{"formula": "one Ru atom on substrate-free monolayer 1H-MoTe₂ with an isolated O_Te point defect in the top Te sublayer", "xc": "RPBE on r2SCAN+rVV10 geometries", "remark": "not checked against measurements; assumes that the spin changes freely", "barrier to pass through the sheet from its deepest site [eV]": 1.50}
{"formula": "silicon carbide", "sg": "P6₃mc, #186", "case": "glide on (0001) with slip vector 1/3[21̄1̄0], 4H polytype, shuffle set, n = 2×10²⁰ cm⁻³", "xc": "r2SCAN meta-GGA", "remark": "not checked against measurements", "unstable stacking fault energy (also relaxed sideways) [mJ/m²]": 3918, "fraction of the slip at the energy's maximum (also relaxed sideways)": 0.5}
{"formula": "bare Ir(111)", "case": "Si atom (in CH3Cl2Si; bonded to C and 2 Cl, and to Ir of the surface) of reacted SiMeCl3 (split into CH3Cl2Si (on Ir) and Cl (on Ir)), coverage 0.98 per nm²", "xc": "r2SCAN ΔSCF on r2SCAN+rVV10 geometries", "remark": "its lab check passed, but had no case like this; other products may be lower", "core-level Si 2p3/2 binding energy (from the Fermi level, calibrated to one measured line) [eV]": 100.70}
{"formula": "single tungsten adatom on the (0001) surface of ruthenium with quarter-monolayer carbon coverage", "xc": "r2SCAN+rVV10", "remark": "not checked against measurements; the adatom is metastable, as it's lower once it enters or rearranges the surface; it may sink or react before it hops; the added element's arrangement is assumed", "hopping diffusion barrier in the easiest direction [eV]": 1.141}
{"formula": "polar orthorhombic (Pca21) Hf₀.₅Zr₀.₅O₂ with Ti on 6.25% of the cation sites", "case": "(111) film under +2% biaxial strain, one quasirandom Hf₁₅Zr₁₅Ti₂O₆₄ supercell, lowest of the unconstrained polarization-reversal paths found, 32 f.u. reversed", "xc": "r2SCAN meta-GGA", "remark": "not checked against measurements", "switching barrier [meV per formula unit]": 32.8}
{"formula": "theta-alumina", "case": "Hf_{Al} center, lowest formation energy configuration for each q", "xc": "r2SCAN meta-GGA", "remark": "not checked against measurements", "transition level above valence band (0/-1) [eV]": 5.04, "pressure coefficient of the transition level's height above the valence band (0/-1) [meV/GPa]": 8, "pressure coefficient of the transition level's depth below the conduction band (0/-1) [meV/GPa]": 37}
{"formula": "interstitial H near the interface of Al2O3 on GaN(0001)", "case": "3.7 Å into the amorphous Al2O3 from interface 1, the Ga face, (0001), of GaN against Al2O3, bonded to 1 O at charge +1, bonded to 1 Al at charge -1, Fermi level at the VBM of GaN, against H2 molecules", "xc": "r2SCAN meta-GGA", "remark": "one site in one model; its depth differs with its charge; not checked against measurements", "formation energy (charge +1) [eV]": -1.56}
{"formula": "Mg/GaS monolayer with one upper-face S monovacancy (one Mg atom, no substrate)", "xc": "rev-vdW-DF2 on r2SCAN+rVV10 geometries", "remark": "the same calculation in r2SCAN+rVV10 missed its lab check; a lower state that displaces an atom of the sheet isn't counted", "binding energy (at its deepest site, against the free atom, positive if bound) [eV]": 0.57, "energy relative to an adatom on the pristine sheet (at its deepest site) [eV]": -0.40}
{"formula": "tantalum hemicarbide", "sg": "P3̄m1, #164", "case": "Si_{C} center", "xc": "RPBE on r2SCAN geometries", "remark": "not checked against measurements", "solution energy (against bulk Si and diamond) [eV]": 3.97}
{"formula": "diamond cubic Si", "sg": "Fd-3m", "case": "Al on Si's site next to a vacancy of Si, net spin 2 μB at charge -1 and 1 μB at charge -2", "xc": "r2SCAN meta-GGA", "remark": "the spin is unsure; it has rearranged away from the named sites", "mass-weighted displacement ΔQ between the charge states (-1/-2) [amu^½ Å]": 0.63, "largest displacement of an atom between the charge states (-1/-2) [Å]": 0.04}
{"formula": "gaseous NbOF2", "case": "name: difluorooxoniobium", "xc": "binary-encounter-Bethe (BEB) theory on Hartree-Fock orbitals with an ωB97M-V threshold", "remark": "not checked against measurements; Hartree-Fock's electronic state may differ from DFT's", "total electron-impact ionization cross section at 70 eV [Å²]": 6.52, "total electron-impact ionization cross section at 100 eV [Å²]": 6.90, "total electron-impact ionization cross section at 200 eV [Å²]": 6.21, "total electron-impact ionization cross section at 500 eV [Å²]": 4.04, "total electron-impact ionization cross section at 1000 eV [Å²]": 2.56}
{"formula": "m-ZrO₂(1̄11) hydroxylated with 4.5 bridging OH nm⁻²", "case": "reaction MoCl5 → MoCl4* + Cl* at a full inhibitor layer of (dimethylamino)trimethylsilane (bound by SiMe3(NMe2) + H* → SiC3H9* + C2H7N; 3.0 per nm²), less one molecule per cell,, lateral cell area 1.33 nm², under 10 Pa of gas", "xc": "transition-state theory on optB88-vdW//r2SCAN+rVV10", "remark": "not checked against measurements; with estimated vibrations", "log10 of the rate constant of the reaction from the adsorbed state in s⁻¹ (400 °C)": 9.3}
{"formula": "In-substituted Al₀.₆₇Sc₀.₃₃N in the rocksalt structure (In cation-site fraction 16.7%)", "case": "fully relaxed Al₂₄Sc₁₆In₈N₄₈ supercell, one special quasi-random structure", "xc": "HSE06 on r2SCAN+rVV10 geometries", "remark": "the same calculation in r2SCAN+rVV10 missed its lab check", "energy relative to the wurtzite phase [meV per formula unit]": 195.0}
{"formula": "process TiF₃(OH)(g) + e⁻ → TiF₂(OH)(g) + F⁺(g) + 2e⁻", "xc": "ωB97M-V//ωB97X-D3(BJ)", "remark": "not checked against measurements", "thermochemical threshold energy at 0 K [eV]": 23.02}
{"formula": "second transition state in the aqueous cleavage of the Si-N bond of Si(NH2)2(OH)-NHSiH3 (a cluster model of silicon nitride) by H2O2 (keeping its O-O bond)", "case": "3 further explicit waters, etchant at 1 mol/L, associative path; at this point: H transfer", "xc": "B3LYP-D4/C-PCM", "Si-N distance (bond to the leaving group) [Å]": 1.881, "magnitude of the imaginary frequency [cm-1]": 982}
{"formula": "amorphous multicomponent oxide with In, Ga and Zn cations in a mole ratio of 2:1:1", "case": "In atom (bonded to 5 O at 2.04 to 2.22 Å), sample 2, generated by quenching, no defect introduced", "xc": "LAK on r2SCAN geometries", "remark": "such values missed their lab check, which had only other elements; a learned potential made the glass", "quadrupole coupling C_Q of ¹¹⁵In [MHz]": 255}
{"formula": "amorphous HfO2 with 6.7 OH per nm²", "case": "reaction O-[C3H9Si]* + HfCl4 → O-HfCl3* + [C3H9Si]Cl at a full inhibitor layer of (dimethylamino)trimethylsilane (bound by SiMe3(NMe2) + H* → SiC3H9* + C2H7N; 2.5 per nm²), 1.19 nm² cell, gas at 10 Pa", "xc": "transition-state theory on rev-vdW-DF2//r2SCAN+rVV10", "remark": "not checked against measurements; one patch of a glass that a learned potential made; with estimated vibrations", "log10 of the rate constant of the reaction from the adsorbed state in s⁻¹ (250 °C)": 3.2}
{"formula": "amorphous In-Ga-Zn oxide (In:Ga:Zn = 5:1:3)", "case": "Zn atom (bonded to 4 O; 3.13 Å from the defect) at interstitial H (charge +1; as a hydroxyl; nearest metals Ga at 2.4 Å, Zn at 2.5 Å, Zn at 2.6 Å, Zn at 3.1 Å and Ga at 3.2 Å)", "xc": "r2SCAN meta-GGA", "remark": "not checked against measurements; a learned potential made the glass; includes a lasting rearrangement of the glass; without the cell's charged background, about 0.2 eV higher per unit of positive charge; with the core hole its sign may differ", "initial-state Zn 1s binding-energy shift (relative to its element's mean in the defect-free film) [eV]": 0.46, "initial-state Zn 1s binding-energy shift (relative to the same atom without the defect) [eV]": -0.10}
{"formula": "amorphous multicomponent oxide with In, Ga and Zn cations in a mole ratio of 4:1:1", "case": "O atom (bonded to 3 In; 3.29 Å from the defect) at an O vacancy (charge 0; the missing O was bonded to 1 In, 1 Ga and 2 Zn; nearest metals Ga at 1.6 Å, In at 1.7 Å, Zn at 2.4 Å, Zn at 2.5 Å and Zn at 3.5 Å)", "xc": "r2SCAN meta-GGA", "remark": "such values missed their lab check; a learned potential made the glass", "quadrupole coupling C_Q of ¹⁷O [MHz]": 5.59, "field-gradient asymmetry η": 0.28}
{"formula": "Pt(001)/P4mm-PbTiO₃(001)/Pt(001) junction in short circuit", "case": "17 cation planes thick, ending in PbO, fcc Pt strained to fit the film, single domain, with Ba in place of all the outermost cations at its top interface, polarized toward the top interface, at the interface that the polarization points away from", "xc": "r2SCAN+rVV10", "remark": "not checked against measurements", "distance from the film's outermost cations to the electrode's first plane [Å]": 2.57, "buckling of the electrode's first plane [Å]": 0.31, "Bader charge of the nearer half of the electrode [e/nm²]": 0.64, "mean Bader charge of the film's outermost O [e]": -1.09, "greatest height of the film's O beyond its outermost cations [Å]": 0.40}
{"formula": "inward migration of atomic carbon at the (111) surface of rhodium", "case": "1.8 C/nm², most stable site at depth ≤ 2.15 Å → most stable site at 2.15–4.3 Å depth", "xc": "rev-vdW-DF2", "overall barrier (without zero-point energy) [eV]": 2.60, "zero-point correction to the barrier [eV]": 0.01, "rate prefactor (300 °C) [s⁻¹]": 6e+12}
{"formula": "fluorinated bixbyite In₂O₃(111) (3.4 bridging F/nm²) after adsorption of 2.3 HF/nm²", "case": "1.78 nm² surface cell", "xc": "r2SCAN+rVV10", "remark": "a rebuilt layer, which a real surface needn't reach; from a provisional projection", "mean ICOHP of the intact back bonds to F, O before the modification (surface In bonded to 1 F of the added atoms) [eV]": -3.48, "mean ICOHP of the intact back bonds to F, O after the modification (surface In bonded to 1 F of the added atoms) [eV]": -3.37}
{"formula": "two-atom system of uncharged C and Cr in free space", "case": "state: lowest found, energy reference: free atoms", "xc": "scalar-relativistic PBE0", "remark": "not checked against measurements", "interaction energy (0.1 Å apart) [eV]": 10410.5, "interaction energy (0.125 Å apart) [eV]": 7284.6, "interaction energy (0.15 Å apart) [eV]": 5341.2, "interaction energy (0.2 Å apart) [eV]": 3099.5, "interaction energy (0.25 Å apart) [eV]": 1921.8, "interaction energy (0.3 Å apart) [eV]": 1260.7}
{"formula": "a-InGaZnO₄ at a low density of 5.53 g/cm³", "case": "O atom (bonded to 2 Ga and 1 Zn; 3.33 Å from the defect) at an O vacancy holding one H (charge -1; as H on metal; the missing O was bonded to 1 Ga and 3 Zn; nearest metals Zn at 2.0 Å, Ga at 2.2 Å, Zn at 2.5 Å, Zn at 2.5 Å and Zn at 2.7 Å)", "xc": "r2SCAN meta-GGA", "remark": "such values missed their lab check; a learned potential made the glass; it may ionize in a larger cell; metals trap two of the electrons, and in HSE06 such forms are almost never as stable as charge +1", "quadrupole coupling C_Q of ¹⁷O [MHz]": 5.51, "field-gradient asymmetry η": 0.33}